First-principles data

compound	symmetry	case	theory	remark	result
pair of neutral Co and Hf atoms in vacuum	-	lowest electronic state found, relative to the separate atoms	scalar-relativistic r2SCAN	not checked against measurements; r2SCAN's free Co atom has a configuration that isn't the lowest in CCSD(T); lacks spin-orbit coupling, which matters here	V(r = 1.6 Å) 0.335 eV; V(r = 1.8 Å) -2.523 eV; V(r = 2 Å) -2.868 eV
gas-phase dissociative ionization e⁻ + PhNO2 → C6H4NO2 (SMILES O=[N+]([O-])c1[c]cccc1) + H⁺ + 2 e⁻	-	parent molecule: nitrobenzene	B2GP-PLYP-D3(BJ)//ωB97X-D3(BJ)	this method's mean absolute error is over its lab check's limit	thermochemical threshold at 0 K 18.48 eV
the gas-phase dissociative ionization e⁻ + TiCl4(NH3) → TiCl3(NH3)⁺ + Cl + 2 e⁻	-	-	ωB97M-V//ωB97X-D3(BJ)	not checked against measurements	thermochemical threshold at 0 K 10.59 eV
rutile TiO2 with 2 Hf for Ti in 8 formula units	-	one quasi-random cell, stress-free, space group P1, the ideal rutile cell's axes a ≤ b, single domain at 0 K and fixed strain	r2SCAN+rVV10 with PBEsol's Born charges and ε∞	this method missed its lab check; the cell is polar, so this may be a frozen ferroelectric's response; undoped rutile TiO2 comes out much too soft	effective k value along c over ±1 MV/cm 95.2; polarization change ΔP from 0 to 1 MV/cm along the stiffer of the ±c directions 8.15 μC cm⁻²; dielectric energy density at 1 MV/cm along the stiffer of the ±c directions 4.05 J/cm³; field-induced polarization at 1 MV/cm along c (softer field polarity) 8.54 μC cm⁻²; stored energy density at 1 MV/cm along c (softer field polarity) 4.31 J/cm³
the aqueous half-reaction [VO(OH)(H2O)4]²⁺ + H⁺ + e⁻ ⇌ [VO(H2O)5]²⁺	-	-	PBE0-D3(BJ)/SMD//B3LYP-D4 with 12 explicit outer waters	the method's mean absolute error on like measurements is 0.19 V; a structure keeps a stray imaginary mode	E⁰ vs. standard hydrogen electrode 1.34 V
Si dangling bond (backed by three O) with added H near the interface of nitrided SiO2 on Si(110)	-	6.1 Å into the amorphous SiO2 from interface 1	DFT-r2SCAN	one site in one model; a lower structure may be missing; the same calculation in HSE06 missed its lab check	binding energy with respect to atomic H (positive = exothermic binding), q = 0 → 0 4.22 eV; H detachment energy to a free atom (electron chemical potential at the Si valence band top, positive if bound) 4.13 eV; hydrogen binding energy referenced to the free atom for a Fermi level in the middle of the silicon band gap (positive when bound) 4.22 eV; binding energy Eb with respect to a free H atom (EF at the Si CBM, Eb > 0 if bound) 4.22 eV
cobalt aluminide	Pm-3m	suspended (111)-oriented film, 0.73 nm in thickness,, 9 atomic layers, both faces Al-terminated, 300 K, current along [10-1], by projection on atomic spheres	DFT-PBEsol	-	fraction of the ballistic conductance carried by layer 1 from the top (Al) 2.6 %; fraction of the ballistic conductance carried by layer 2 from the top (Co) 26.6 %; fraction of the ballistic conductance carried by layer 3 from the top (Al) 1.3 %; fraction of the ballistic conductance carried by layer 4 from the top (Co) 19.2 %; fraction of the ballistic conductance carried by layer 5 from the top (Al) 0.7 %
a-SiO2 with CH3 bonded to surface Si at 4.1 groups/nm²	-	surface C atom (bonded to 3 H, and to C of the adsorbate; 0.8 Å below the adsorbate-free surface's top heavy atom) beside reacted C2H4 (turned into C3H7 (with CH3 from the slab, on Si)), coverage 0.69 per nm²	r2SCAN on r2SCAN+rVV10 geometries	one small patch, and a learned potential made the glass; other products may be lower	C Bader charge (ground state) 0.01 e; Bader charge of C with the core hole (hole charge included) -1.09 e
Ag_4 on clean monoclinic HfO2(-111)	-	lowest flat-lying form	r2SCAN+rVV10	-	min. d(Ag–Ag), intracluster 2.59 Å; shortest interatomic distance to O in the surface 2.25 Å; sum of the Bader charges of the cluster atoms 0.09 e; μ_spin(cluster), Hirshfeld 0.0 μ_B; binding energy of the cluster to the surface, relative to the free cluster in the same frozen geometry (positive if bound) 3.23 eV
IrSi	Pnma	stoichiometric crystal	r2SCAN + transition-state theory with r2SCAN vibrations	this method missed its lab check on diffusion in compounds; the perfect crystal would probably distort at 0 K; a lower path may exist; the crystal distorts easily, so it may depend on the cell; may not be converged with the cell's size	Arrhenius activation energy of the a-axis mass-transport diffusion coefficient of complete formula units (not a tracer coefficient) at 300 °C 4.14 eV; base-10 logarithm of the formula-unit diffusion coefficient for net, non-tracer transport parallel to a, in cm²/s, at 100 °C -58.3; base-10 logarithm of the formula-unit diffusion coefficient for net, non-tracer transport parallel to a, in cm²/s, at 300 °C -38.8; base-10 logarithm of the formula-unit diffusion coefficient for net, non-tracer transport parallel to a, in cm²/s, at 400 °C -33.4; D0 for net transport of whole formula units (not tracer), ∥ a 0.004 cm²/s; ΔV* for diffusion of whole formula units ∥ a (net transport, not tracer) 0.63 atomic volumes
amorphous In-Ga-Zn oxide (In:Ga:Zn = 3:1:1)	-	In atom (bonded to 5 O; 3.76 Å from the defect) at interstitial H (charge -1; as H on metal; nearest metals In at 1.8 Å, Ga at 1.8 Å, In at 3.1 Å, Ga at 3.1 Å and In at 3.4 Å)	DFT-r2SCAN	not checked against measurements; a learned potential made the glass; usually not the lowest form at this charge; without the cell's charged background, about 0.2 eV higher per unit of positive charge; with the core hole its sign may differ	initial-state chemical shift of the In 1s binding energy from its mean in the defect-free film -0.01 eV; initial-state In 1s core-level binding energy shift relative to the same atom in the defect-free structure -0.10 eV
ZnO in the flat-layer P6_3/mmc-type hexagonal structure (planarity imposed), 50% of cation sites occupied by Mg	-	clamped to the wurtzite phase's (0001) plane at +3% biaxial strain, one quasi-random Zn24Mg24O48 cell	DFT-r2SCAN	not checked against measurements	lattice parameter a 3.352 Å; unit-cell edge c 4.447 Å
Rh on Pt's site in free-standing monolayer 1T-PtSe2	-	-	DFT-HSE06	a hybrid suits the metal reservoir poorly; not checked against measurements	formation energy when neutral (from fcc Rh and fcc Pt) 0.54 eV
Si–N bond cleavage in Si(NH2)2F-N(SiH3)2 (silicon nitride cluster model) via acid hydrolysis with aqueous H3O⁺	-	3 further explicit waters, etchant at 1 mol/L, associative path	PBE0-D3(BJ)/SMD//B3LYP-D4	this method missed its lab check; probably overstates the barrier, as another protonated group would leave first; ωB97M-V's Si-N barriers are far below those from measured etch rates	Gibbs free energy barrier at 25 °C (largest rise from the reactants or any preceding minimum) 45.1 kJ/mol; log10 of the Eyring rate constant per bond (s⁻¹) at 25 °C and 1 M etchant 4.9
Si(111) whose top-layer Si atoms each carry one H	-	etch step (*Si)3SiH + HBr(g) → (*Si)3SiBr + H2(g) (HBr replacing H), 1.15 nm² cell	ωB97M-V//r2SCAN+rVV10 with a CCSD(T) cluster correction	r2SCAN+rVV10 missed its lab check on barriers	E(TS) − E(adsorbed state) 1.48 eV; transition state energy with respect to the separated reactants 1.35 eV; backward barrier from the adsorbed product state 2.32 eV; overall activation barrier including product desorption (maximum energy increase from any state to a subsequent one) 1.48 eV
first-order saddle point along the gas-phase silylation pathway from YCl3 + SiH4 to Y(SiH3)Cl2 + HCl	-	singlet path	ωB97X-D3(BJ)	-	breaking Y–Cl bond length 2.70 Å; Mayer bond index of the breaking Y···Cl bond 0.46; breaking H–Si bond length 2.22 Å; Mayer bond index of the breaking H···Si bond 0.16; d(Y–Si) of the forming bond 2.91 Å; Mayer bond index for the forming Y-Si bond 0.72
clean rutile TiO2(110) surface	-	Cl atom (in Cl3Hf; bonded to Hf) of the adsorbed product of the step HfCl4 → HfCl3* + Cl*, coverage 0.87 per nm²	HSE06 ΔSCF on r2SCAN+rVV10 geometries	its lab check passed, but had no case like this; the product may have lower forms	Cl 2p3/2 core-electron binding energy (CEBE) from the adsorbate-free substrate's vacuum level on a scale anchored to one measured line 204.38 eV
amorphous In-Ga oxide (In:Ga = 1:2)	-	Ga atom (bonded to 5 O at 1.85 to 2.00 Å), defect-free, quenched sample 1	r2SCAN with semicore states	such values missed their lab check; a learned potential made the glass	nuclear quadrupole coupling constant C_Q of ⁷¹Ga -18.6 MHz
tungsten carbide	P-6m2	vacancy-assisted Ni migration, on C's site, paired with a vacancy of C	PBEsol on r2SCAN geometries	not checked against measurements; activation energies built on it missed their lab check	migration barrier within the (001) plane 2.31 eV; upper bound on the barrier to 3D long-range migration, Em 4.73 eV; maximum saddle-point energy of the dopant-moving jumps, with the lowest dopant–vacancy pair as zero 0.10 eV
freestanding (010)-oriented Hf0.5Zr0.5O2 thin film 6 cation layers thick, cut from the ferroelectric orthorhombic Pca2_1 phase	-	polar axis c, Hf and Zr in alternate planes, with 2 NH3 taken up on each face per 27 Å² cell	one-shot HSE06 on r2SCAN+rVV10 orbitals and geometries	not checked against measurements; sensitive to the arrangement of H	ΔIP vs. bare film (bulk VBM reference, mean of both surfaces) -3.21 eV
interstitial H near the interface of amorphous Al2O3 on amorphous InGa3Zn2O8	-	5.7 Å into the amorphous Al2O3 from interface 2, bonded to 1 O at charge +1, bonded to 2 Al at charge -1	DFT-HSE06	one site in one model; shallow levels aren't counted	stable charge state across the a-InGa3Zn2O8 band gap 1 e
second transition state in the aqueous cleavage of the Si-Si bond of Si(OH)3-SiH3 (a cluster model of silicon) by OH⁻	-	4 further explicit waters, etchant at 1 mol/L, associative path; at this point: Si-Si breaks and H transfer	B3LYP-D4/C-PCM	-	silicon–silicon separation along the bond to the leaving group 2.987 Å; absolute value of the imaginary frequency 147 cm^-1
OH-terminated amorphous Al2O3 (7.2 OH nm⁻²)	-	O atom (bonded to H and S; donating an H bond to O) of intact adsorbed MeSO3H, coverage 0.90 per nm²	r2SCAN+rVV10	one small patch, and a learned potential made the glass; the surface is metastable, as it has a lower form; at best metastable, as a reacted form is lower	bond length d(O-H) 1.08 Å; bond length d(O-S) 1.53 Å; d(H···O) of the donated H-bond 1.37 Å; vertical position with respect to the top non-H surface atom prior to adsorption 0.9 Å
amorphous silicon oxycarbide with 9% C and no H (modelled as Si42C10O64)	-	one N2 molecule, at one cell's lowest site, centred 3.27 Å from the nearest atom of the undisturbed glass, closest contact N to O 3.07 Å	r2SCAN on r2SCAN+rVV10 geometries	not checked against measurements; the glass is a bond-switching model; for the intact gas, which may also react with the glass	incorporation energy E_inc (free-gas reference, negative means bound) -0.07 eV
silver	Fm-3m	hop of a single Rh impurity into an adjacent Ag vacancy, 2.9 Å jump with fractional vector 0, 0.5, 0.5	r2SCAN + a wind-force scattering model	this method missed its lab check	electromigration wind-force coefficient K, Z*_wind × ρ, with j parallel to the jump vector (negative = force in the direction of electron flow) -343 uOhm cm
reaction Ti(N(CH3)2)2* → Ti(N(CH3)2)* + N(CH3)2* on Si-terminated C49-TiSi2(021) (axes a < c < b)	-	-	rev-vdW-DF2	-	length of the breaking Ti-N bond in the transition state 2.90 Å; imaginary frequency of the transition state (magnitude, rigid slab) 53 cm^-1; net Bader charge of the adsorbate at the transition state 0.23 e; ZPVE correction to the forward barrier height -0.03 eV
fluorinated MgO(111), with 13.1 bridging F per nm², after replacing 3.3 O per nm² by 2 F each	-	reaction O(surface) + 2 HF(g) → 2 F(surface) + H2O(g), 0.92 nm² cell	r2SCAN+rVV10	not checked against measurements; a rebuilt layer, which a real surface needn't reach	average ΔE of reaction over the coverage range from zero to the present coverage -1.39 eV; mean reaction energy between 2.2 nm⁻² and this coverage -2.57 eV
uncovered (111) face of CoSi2 with a terminal silicon–cobalt–silicon trilayer	-	I atom (bonded to Co and Si of the surface; one of 2 alike) of reacted SiH2I2 (split into SiH2 (on Co and Si) and 2 × I (on Co and Si)), coverage 0.91 per nm²	r2SCAN+rVV10	other products may be lower	adsorbate–surface I–Co bond length 2.62 Å; adsorbate–surface I–Si bond length 2.76 Å; vertical position with respect to the top non-H surface atom prior to adsorption 2.0 Å
gaseous Ru(OAc)2⁺	-	cation of: bis(acetato)ruthenium	ωB97M-V//ωB97X-D3(BJ)	-	2S+1 (ground state) 4
amorphous InGaZnO4 of low density (5.53 g/cm³)	-	O atom (neighbours Zn at 1.84 Å (which has 4 O), Zn at 1.87 Å (4 O), In at 2.11 Å (5 O)), defect-free, quenched sample 3, 1 eV broadening, energy scale calibrated to ZnO's measured peak	r2SCAN with half a core hole	not checked against measurements; a learned potential made the glass	O K-edge σ_abs at peak 1 of 5 0.82 Mb; peak absorption cross section at the oxygen K edge (2nd peak out of 5) 1.10 Mb; σ_peak (O K-edge XAS, peak 3 of 5) 0.88 Mb; peak absorption cross section σ_peak at the oxygen K edge (4th peak out of 5) 0.51 Mb; peak absorption cross section σ_peak at the oxygen K edge (5th peak out of 5) 0.52 Mb
monoclinic ZrO2	P21/c	Cl on O's site next to a vacancy of O, in its lowest form at each charge	DD-r2SCAN	its two charges lie on unlike sites or axes; not checked against measurements	(3+/2+) CTL above the VBM 4.16 eV; pressure derivative of the (+3/+2) level position above the valence-band maximum -46 meV/GPa; ∂(E_CBM − ε(+3/+2))/∂P 48 meV/GPa
gas-phase dissociative electron attachment e⁻ + Ga(allyl)Me2 → GaMe2⁻ + allyl	-	-	B2GP-PLYP-D3(BJ)//ωB97X-D3(BJ)	not checked against measurements	thermochemical threshold at 0 K 1.66 eV